Computed values

## Fe₃Co₂Ni₇ (Amm2), +2% strain applied along the [001] axis
PBEsol results
volume: 10.7 Å³/atom

## PtCoOSe (R3m), +3% strain applied along the [112̄0] axis
CHGNet 0.3.0 (machine-learned potential) results
volume: 14.8 Å³/atom